First-principles data

Compound & Case & Method & Remark & C_Q (e²qQ/h) of ¹⁷O [MHz] & η$_Q$ \\
\hline
InGaZnO$_4$ (amorphous, low density, 4.75 g/cm³) & O atom (bonded to 1 Ga and 3 Zn; 3.88 Å from the defect) at an O vacancy (charge +2; the missing O was bonded to 1 In, 1 Ga and 1 Zn; nearest metals Zn at 1.9 Å, In at 2.2 Å, Ga at 2.5 Å, Ga at 3.2 Å and Ga at 3.3 Å) & r2SCAN meta-GGA & such values missed their lab check; a learned potential made the glass & 2.22 & 0.80 \\